Calculated properties

Q: What does r2SCAN give for AlGaCaGe (No. 164)?
A: The shear elastic modulus is 41 GPa and the Young's modulus is 99 GPa.